First-principles data

compound & space group & system & functional & remark & result & measured \\
\hline
orthorhombic Lu$_2$W$_3$O$_{12}$(100) surface & - & - & DFT-r2SCAN & on (100), next to O and W & barrier to splitting adsorbed H2 in r2SCAN 1.86 eV; barrier to splitting gaseous H2 in r2SCAN 1.689 eV; energy of H2's fragments side by side in r2SCAN 0.96 eV; transition-state energy for splitting H2 in r2SCAN 1.69 eV & - \\
orthorhombic Cu$_2$MgSiSe$_4$ & Pmn2$_1$, orthorhombic & - & r²SCAN+rVV10 & - & binding energy of a hydrogen-like donor 30.5 meV; orbital radius of a hydrogen-like donor 26.5 Å; static permittivity that screens a point charge 8.9 & - \\
cubic Hf$_2$Co$_{21}$B$_6$ (hafnium cobalt boride) & Fm$\bar{3}$m, cubic & - & DFT-r2SCAN & - & volume 10 Å³ per atom & - \\
tetragonal BaCdPF & P4/nmm, tetragonal & - & DFT-r2SCAN & - & electronic permittivity by r2SCAN 6.48 & - \\
inverse perovskite Ti$_3$InN(100) surface & - & - & DFT-r2SCAN & - & surface energy 1.8 J/m² & - \\
rhombohedral KPtSb$_2$ (potassium platinum antimonide) & R3m, rhombohedral & - & r²SCAN+rVV10 & - & density 6.96 g/cm³; energy above competing phases 16 meV/atom; cohesive energy 3.69 eV/atom; states at Fermi level 0.30 per eV per atom & - \\
tetragonal LiSr$_2$Pt$_4$Si$_3$ (lithium strontium platinum silicide) & P$\bar{4}$m2, tetragonal & - & DFT-r2SCAN & - & net magnetic moment 0.0 μB per atom & - \\
In8SbAs7 & F-43m & - & DFT-r2SCAN & - & density 5.53 g/cm³; energy above competing phases 13 meV/atom; cohesive energy 2.97 eV/atom & - \\
CsSmO2 & P63/mmc & - & DFT-r2SCAN & - & shear modulus 40 GPa; Young's modulus 102 GPa & - \\
orthorhombic intermetallic Sr$_3$Ni$_2$Ga$_3$ & Cmcm, orthorhombic & - & DFT-r2SCAN & - & formation energy -0.4 eV per atom & - \\
monoclinic ordered CdSnSb$_{1.5}$P$_{0.5}$ & C2, monoclinic & - & r²SCANh & - & computed band gap 0.5 eV & - \\
tetragonal LuScRh$_8$B$_8$ (lutetium scandium rhodium boride) & P$\bar{4}$m2, tetragonal & - & DFT-r2SCAN & - & formation energy -0.6 eV per atom & - \\
HgIn2Te4 & I-42m & - & r²SCAN+rVV10 & - & density 6.36 g/cm³; energy above competing phases -16 meV/atom; cohesive energy 2.65 eV/atom & HgIn2Te4 (tetragonal, chalcopyrite type, I-4): density = 6.595 g/cm³ (calculated from lattice parameters) \\
triclinic La$_{10}$Bi$_8$O$_{27}$ (lanthanum bismuth oxide) & P1, triclinic & - & DFT-r2SCAN & - & density 7.10 g/cm³; energy above competing phases 3 meV/atom; cohesive energy 5.65 eV/atom & - \\
orthorhombic CsTmCdTe$_3$ (cesium thulium cadmium telluride) & Cmcm, orthorhombic & start: r²SCAN & G₀W₀@r²SCAN & 4f levels left out & least direct gap by G0W0 from r2SCAN 2.93 eV; excess of the least direct gap over the band gap by G0W0 from r2SCAN 0.04 eV & band gap = 2.01 eV (orthorhombic) \\
trigonal Ti$_6$C (titanium carbide) & P$\bar{3}$1m, trigonal & - & DFT-r2SCAN & - & formation energy -0.3 eV per atom & - \\
tetragonal SrWO$_4$ & - & element: Cu & the filling of voids (a learned potential's choice of filling) & - & Cu atoms taken up per formula unit 2 & - \\
zincblende MgSe & F$\bar{4}$3m, cubic & Mn dopant on a Mg site & the study of a defect in HSE06 (with r²SCAN+rVV10's lattice and size correction) & - & defect's donor level by HSE06, below the conduction-band bottom 3.57 eV; defect's deepest level by HSE06, from the nearer band edge 0.09 eV & - \\
orthorhombic Sc$_2$InSe$_4$ (scandium indium selenide) & Cmcm, orthorhombic & - & DFT-r2SCAN & - & net magnetic moment 0.0 μB per atom & - \\
orthorhombic Zr$_2$V$_3$Si$_4$ (zirconium vanadium silicide) & Pnma, orthorhombic & (101)-oriented surface & DFT-r2SCAN & - & work function 3.8 eV & - \\
monoclinic Zn$_8$Ge$_8$Sb$_{15}$Te & C2, monoclinic & - & HSEsol & - & density 5.68 g/cm³; energy above competing phases 62 meV/atom & - \\
monoclinic GeTe$_2$ & P2$_1$/c, monoclinic & - & r²SCAN+rVV10 & - & computed excess of a free layer's least direct gap over its band gap 0.00 eV; depth of a free layer's highest filled level below the vacuum's 5.26 eV; step in the vacuum level across a free layer 0.00 eV; computed excess of a free layer's band gap over the crystal's 0.43 eV; net moment of a free layer 0 μB per nm² & - \\
elpasolite-type (NH$_4$)$_2$NaInF$_6$(110) surface & - & - & DFT-r2SCAN & perhaps lowered by a distortion & surface energy 0.4 J/m² & - \\
monoclinic AgAlSeS & Cc, monoclinic & - & DFT-HSE06 & - & computed least direct gap 2.72 eV; computed band gap with spin-orbit coupling 2.70 eV & - \\
rhombohedral LaAg$_3$S$_3$ (lanthanum silver sulfide) & R$\bar{3}$, rhombohedral & (0001)-oriented surface & DFT-r2SCAN & - & surface energy 0.3 J/m² & - \\
tetragonal intermetallic Ta$_4$Nb$_2$W$_3$(107) surface & I4/mmm, tetragonal & - & DFT-r2SCAN & - & surface energy 2.9 J/m² & - \\
rhombohedral BiSc$_3$O$_6$ (bismuth scandium oxide) & R$\bar{3}$, rhombohedral & - & DFT-r2SCAN & - & shear modulus 61 GPa; Young's modulus 162 GPa & - \\
monoclinic Zn$_8$SbO$_5$(BO$_3$)$_2$(OH)$_3$ & C2, monoclinic & - & r²SCANh & - & computed band gap 1.6 eV & - \\
monoclinic Y$_2$MnSi$_2$ (yttrium manganese silicide) & C2/m, monoclinic & (001)-oriented surface & DFT-r2SCAN & - & surface energy 1.3 J/m² & - \\
cubic Ni$_7$Ge (nickel germanide) & Fm$\bar{3}$m, cubic & - & r²SCAN, from the Fermi surface & - & mean plasma frequency 3.91 eV & - \\
AgIn31S32 & Cm & - & DFT-HSE06 & - & computed band gap 0.8 eV & - \\
tetragonal intermetallic MnIr$_2$ & I4$_1$/amd, tetragonal & - & DFT-r2SCAN & - & largest atomic moment 3.43 μB; magnetisation 0.00 T; size of the spin polarisation at Fermi level 0.00 %; lead of parallel spins over the best other order -158 meV per magnetic atom & - \\